{"compound": "tetragonal B₂NAs", "space_group": "#115", "system": "point defect S(As), 1 in 8", "method": "DFT (PBE)", "lattice constant a [Å]": 2.998, "lattice constant c [Å]": 4.255, "mean distance from the doped site to its 4 nearest neighbours [Å]": 1.936, "change in volume per atom [%]": -1.149}